Computed values

| formula | symmetry | system | theory | result |
|---|---|---|---|---|
| Pd₃Ni₃AgAu₂In₆ | R3 | - | HISS | mean atomic volume 17.9 Å³/atom |
| Co₅Ag₃ | P3m1 | - | LAK | average DOS within approximately ±0.4 eV of the Fermi level 0.646 states/eV per atom; spin polarisation of the electronic states near the Fermi level -62.74 %; largest local spin magnetic moment μ_spin 2.105 μ_B |
| SrPd₄Si₄ | I4/m | (101) surface plane, film 8.0 angstroms in thickness | r²SCAN | average DOS within approximately ±0.2 eV of the Fermi level 0.342 states/eV per atom |
| Ti2AlC MAX phase | P63/mmc | Pt substituting for Al, 1 in 8 | optB88-vdW | average DOS within approximately ±0.4 eV of the Fermi level 0.522 states/eV per atom |